Computed values

Q: What does r2SCAN+U give for BaMo₂O₁₆P₄ in P2₁/c, monoclinic?
A: The elastic stiffness constant C46 is 10.9 GPa.

Q: What does r2SCAN meta-GGA give for MnSn2 in Fddd?
A: The elastic stiffness constant C11 is 96.2 GPa, the elastic stiffness constant C12 is 33.3 GPa, the elastic stiffness constant C13 is 29.3 GPa, the elastic stiffness constant C22 is 104 GPa, the elastic stiffness constant C23 is 22.1 GPa and the elastic stiffness constant C33 is 119 GPa.